First-principles data

At the B2GP-PLYP-D3(BJ)//ωB97X-D3(BJ) level, the H-loss channel forming PBr⁻ in DEA to gaseous PHBr (remark: not checked against measurements) shows a 0 K thermochemical threshold energy of 1.76 eV.
According to ωB97M-V//r2SCAN+rVV10, the reaction TiCl2* + 2 F* → Ti vacancy + TiF2Cl2(g) at a top Ti atom (originally bonded to 4 O and 2 F) on (101) facet of anatase TiO2, fluorinated with 10.3 F per nm² (surface unit cell of 1.16 nm²) (remark: not checked against measurements; a state may be metastable) has an energy required for desorption of the etch product of 3.48 eV.
According to HSE06 (relaxed in HSE06), oxygen interstitial in low-density a-InGaZnO4 with a density of 5.24 g cm⁻³ (site giving a peroxo group in the 0 state, bound through one O to two In at 2.14 and 2.15 Å and through the other to Zn at 2.04 Å and In at 2.28 Å) (remark: a learned potential made the glass; not checked against measurements, and a related check on crystals missed; one site in one model) has a (-/0) level's depth below the conduction band minimum of 0.84 eV and a (-/0) level relative to the valence band maximum of 1.66 eV.
At the ωB97M-V//ωB97X-D3(BJ) level, gaseous SnMe2(NEt2) (name: (diethylamido)dimethyltin) (remark: not checked against measurements) shows an adiabatic ionization energy of 5.91 eV.
According to PBEsol + non-self-consistent spin-orbit coupling on rescaled r2SCAN geometries, a free-standing 2.32 nm thick (110) film of RuAl in Pm-3m (11 atomic layers, 300 K, current along [001]) (remark: not checked against measurements; functionals differ widely on its moments) has a ballistic conductance per unit width at E − E_F = -0.2 eV of 34.5 G₀/nm, a ballistic conductance per unit width at E − E_F = -0.1 eV of 35.0 G₀/nm, a ballistic conductance per unit width at E − E_F = +0.1 eV of 33.0 G₀/nm and a ballistic conductance per unit width at E − E_F = +0.2 eV of 30.6 G₀/nm.
According to transition-state theory on r2SCAN+rVV10, the reaction MoOF4 → MoOF4* (in which the surface's Si-H bond parts) on H-terminated Si(100)-(2×1), one H per surface dimer atom (supercell area 1.18 nm², p_gas = 10 Pa) (remark: this method missed its lab check on sticking probabilities; a higher saddle may lie on the way; a spin crossing wasn't calculated; an electron probably moves on adsorption; its electronic state is in doubt; other bonds change too; the path was followed in a higher electronic state; with estimated vibrations) has a log10(net TOF / s⁻¹) at 150 °C, without competing reactions of -9.8, a log10(net TOF / s⁻¹) at 250 °C, without competing reactions of -7.8, a log10(net TOF / s⁻¹) at 350 °C, without competing reactions of -6.4 and a log10(net TOF / s⁻¹) at 450 °C, without competing reactions of -5.6.
At the rev-vdW-DF2 level, bond scission in SiBr3I* yielding SiBr2I* + Br* on Si-terminated TiSi(210) (axes chosen so that b < c < a) (remark: not checked against measurements) shows a reaction energy at infinite separation of the adsorbed species of -2.00 eV.
At the RPBE//rev-vdW-DF2 level, Ru(CH2CHCH2)2* + O* -> Ru(CH2CHCH2)(CH2CHCH)* + OH* on Ru (0001) (remark: a lower path, on which other bonds change too, may exist; the barrier may be far too high, as the path may not begin at the reactant's lowest pose) shows an activation barrier with respect to the separately adsorbed reactants of 1.44 eV.
According to harmonic transition-state theory on RPBE//rev-vdW-DF2, the reaction MoCp2Cl* + Al(CH3)3Cl* → Mo(CH3)Cp2Cl* + Al(CH3)2Cl* on Mo(110) (remark: a pose with a barely broken bond is lower; close to its periodic image, so may depend on the cell's size; the barrier may be far too high, as the path may not begin at the reactant's lowest pose; only an estimate, as no saddle converged) has a log10 of the forward rate constant in s⁻¹ at 200 °C, per site at unit coverages of -16.6, a log10 of the forward rate constant in s⁻¹ at 300 °C, per site at unit coverages of -11.8 and a log10 of the forward rate constant in s⁻¹ at 400 °C, per site at unit coverages of -8.4.
At the rev-vdW-DF2 level, (2,4-dimethylpentadienyl)(ethylcyclopentadienyl)ruthenium adsorbed on bare Co(0001) (coverage 0.68 per nm², reacted: split into RuC14H19 (on Co) and H (on Co), 1 Ru-C and 1 C-H bonds opened) (remark: the same calculation in r2SCAN+rVV10 missed its lab check; other products may be lower) shows an adsorption energy with surface reaction, referenced to the gas-phase molecule (exothermic negative) of -1.92 eV.
At the rev-vdW-DF2//r2SCAN+rVV10 level, the reaction [C5H7O2]* + Hf(NMe2)4 → NMe2* + [C5H7O2]Hf(NMe2)3* (Hf(NMe2)4 = tetrakis(dimethylamido)hafnium) at a full inhibitor layer of acetylacetone (enol) (bound by Hacac + OH* → C5H7O2* + H2O; 3.6 per nm²) on a-Al2O3 with an OH site density of 7.2 sites/nm² (1.11 nm² surface unit cell) (remark: not checked against measurements; one patch of a glass that a learned potential made; the slab has a lower form) shows a reaction energy from the separated reactants to the adsorbed products of 0.16 eV.
At the detailed balance with unit sticking on optB88-vdW//rev-vdW-DF2 level, CH2CHCCH* on Al/Rh-terminated RhAl(110) (remark: the same calculation in rev-vdW-DF2 missed its lab check on binding energies) shows a log10(k_des/s⁻¹) at 200 °C of -3.6, a log10(k_des/s⁻¹) at 300 °C of 0.3 and a log10(k_des/s⁻¹) at 400 °C of 3.1.
According to LAK on r2SCAN geometries, an In atom (bonded to 5 O at 2.07 to 2.51 Å) in amorphous In-Ga-Zn oxide (In:Ga:Zn = 3:1:1) (defect-free, quenched sample 3) (remark: such values missed their lab check, which had only other elements; a learned potential made the glass) has a QCC C_Q for In-115 of 218 MHz.
At the PBEsol (partly with r2SCAN force constants) + T-matrix and Boltzmann transport level, lithium at the aluminum position in AlN (aluminium nitride) (N_defect = 1e20 cm^-3, charge state -2, free-carrier scattering omitted) (remark: the same calculation in r2SCAN missed its lab check on dopants that give free carriers) shows an average defect scattering rate of 2 THz phonons from mass contrast alone of 0.069 ns⁻¹, an average defect scattering rate of 3 THz phonons from mass contrast alone of 0.33 ns⁻¹, an average defect scattering rate of 4 THz phonons from mass contrast alone of 1.0 ns⁻¹, an average defect scattering rate of 6 THz phonons from mass contrast alone of 5.0 ns⁻¹, an average defect scattering rate of 8 THz phonons from mass contrast alone of 26 ns⁻¹ and an average defect scattering rate of 12 THz phonons from mass contrast alone of 92 ns⁻¹.
At the RPBE//r2SCAN+rVV10 level, the reaction Cl* + H* → HCl(g) (recombinative desorption) at the two atoms of one dimer (Si-Cl and Si-H) on H-precovered Si0.25Ge0.75(001)-(2×1), reaction site excepted, under −3.0% epitaxial strain to match Si (surface cell area 2.36 nm²) (remark: r2SCAN+rVV10 missed its lab check on barriers; no saddle was found; one random arrangement of the alloy) shows an E_a of 2.38 eV.
According to LDA, rs-MgO (16-f.u. supercell, 2 Mg replaced with Be) ((111) epilayer with +1% biaxial strain, single SQS realization, P1 symmetry, pseudocubic lattice constants a ≤ b ≤ c) (remark: not checked against measurements; includes local shifts around the defects) has an average polar displacement of Mg along a of 0.026 Å, an average Mg polar off-centering along b of 0.026 Å, an average polar displacement of Mg along c of 0.012 Å and an ionic polarisation using formal charges of 19.6 μC/cm2.
According to r2SCAN+rVV10, HCl on clean monoclinic HfO2(001) (coverage 0.95 per nm², reacted: split into Cl (on Hf) and H (on O), 1 Cl-H bond opened) (remark: the surface is metastable, as it has a lower form) has an E_ads,nl (nonlocal dispersion part of the adsorption energy) of -0.19 eV.
At the r²SCAN level, polar orthorhombic (Pca2_1) ZrO2, Ge on 3.12% of cation sites, uncompensated O vacancies on 3.12% of O sites (stress-free, one SQS (Zr31GeO62), homogeneous switching, polar layers become spacers and spacers become polar) (remark: not checked against measurements) shows a polarisation switching barrier of 32.7 meV per formula unit, a reaction energy of polarization switching, E_final − E_initial, without dopant rearrangement of 10.4 meV per formula unit and a P_s = ΔP/2 along the c axis of 49.1 μC/cm2.
According to RPBE, atomic Si adsorbed on the Zr-terminated (110) facet of Zr2Si (structure type CuAl2) (most stable bulk-truncated termination) (remark: the same calculation in r2SCAN missed its lab check on pure metals' adatoms; this ideal face wouldn't be stable in equilibrium) has a migration barrier along [001] of 1.00 eV and a migration barrier across [001] of 1.00 eV.
According to r2SCAN with spin–orbit coupling + Boltzmann transport with a constant mean free path, Bi2 Pd2 Sr1 in P2_1/m (after r2SCAN structural relaxation, unit cell with b < a < c) (remark: the same calculation in r2SCAN missed its lab check; without dispersion, so weakly bound layers or chains may lie too far apart; a component's sign depends on the scattering that is assumed; so anisotropic that a polycrystal's value can lie far from the mean) has a directional mean of the ordinary Hall coefficient for ω_cτ ≪ 1 at 295 K (R_H < 0 for electrons) of 2.10 ×10⁻¹⁰ m³/C.
At the r2SCAN-D4//ωB97X-D3(BJ) level, the gas-phase dissociative electron attachment e⁻ + Ru(allyl)(CO)3 → Ru(CO)3⁻ + allyl (remark: not checked against measurements) shows a 0 K thermochemical threshold energy of 0.52 eV.
At the harmonic transition-state theory on RPBE//rev-vdW-DF2 level, the reaction Al(MeCp)I* → Al(MeCp)* + I* on Al/Sc-terminated Al3Sc(111) (remark: an adsorbate has partly split) shows a log10 of the rate constant of the forward reaction in s⁻¹ at 200 °C of 12.4, a log10 of the rate constant of the forward reaction in s⁻¹ at 300 °C of 12.4 and a log10 of the rate constant of the forward reaction in s⁻¹ at 400 °C of 12.4.
According to optB88-vdW//rev-vdW-DF2, cyclo[CH2CHCHCHCHCH]* → C6H6* + H* on Ir(111) (remark: not checked against measurements) has a reaction energy at infinite separation of the adsorbed species of -0.41 eV.
At the HSE level, an O vacancy (charge +1; the missing O was bonded to 4 In; nearest metals In at 2.2 Å, In at 2.3 Å, In at 2.5 Å, In at 2.7 Å and Ga at 3.3 Å) in amorphous In-Ga-Zn oxide (In:Ga:Zn = 4:1:1) (remark: not checked against measurements; a learned potential made the glass; it may ionize in a larger cell) shows a ΔE vs. the mean of the q+1 and q−1 charge states (state q never stable if ΔE > 0) of 0.40 eV.